Calculated properties

| Formula | Space group | Case | Functional | Calculated band gap [eV] |
|---|---|---|---|---|
| CuRuYLa | - | (110)-oriented film, about 7 Å thick, with Ni for the outermost Cu | HSE06 | 0.00 |
| VWGe4 | P4/mmm | - | HSE06 | 0.00 |
| Sc6Ge2N | Fm-3m | - | HSE06 | 0.00 |
| NpLi2Na2O5(010) | Cm | 9.0 Å film | HSE06 | 3.64 |